Computed values

## Hf2Mn3Fe in P63/mmc, (10-10) surface, 12.5 Å film
r2SCAN meta-GGA results
mean distance to the nearest neighbour: 2.667 Å
distance between the film's outermost nuclei: 12.08 Å
shortest distance between two atoms: 2.520 Å